Computed values

With r²SCAN, we obtain for the (211) surface of Zr3Zn [Pm-3n] (ending in Zr over ZrZn) a tensile surface stress τ averaged over in-plane directions of 1.8 N/m.